DFT results

At the r2SCAN+rVV10 level, the 180° domain wall on (010) in polar orthorhombic (Pca21) ZrO2 (with the tetragonal pattern reversed and the polar layers in register, which is locally Pbca, at +1% biaxial strain across the polar axis) (remark: not checked against measurements) shows an areal energy density of the domain wall of -1 mJ/m², an Eb for moving the whole wall by one step via oxygen crossing the cation plane of 197.7 mJ/m², a field that removes the barrier for the whole wall to move at 0 K (with oxygen crossing the cation plane) of 12 MV/cm, a wall polarization change ΔP, with oxygen crossing the cation layer of 135.7 μC/cm² and an excess thickness due to the domain wall of -4 pm. At the DFT (PBEsol) level, the 180° domain wall on (100) in polar orthorhombic (Pca21) HfO2 (with the tetragonal pattern reversed and the polar layers in register, strained across the polar axis by 0% along a and +3% along b) (remark: not checked against measurements) shows an areal energy density of the domain wall of 301.7 mJ/m², an Eb for moving the whole wall by one step via oxygen crossing the cation plane of 28.0 mJ/m² and a wall polarization change ΔP, with oxygen crossing the cation layer of 136.6 μC/cm².